At the RPBE//r2SCAN+rVV10 level, the fluorinated anatase TiO2 (001) surface bearing 4.7 terminal F/nm², after 3.1 O/nm² were each substituted by 2 F (1.28 nm² cell) (remark: a rebuilt layer, which a real surface needn't reach) shows a shift of the vacuum level from the unmodified surface (against the potential deep in the slab) of 0.27 eV.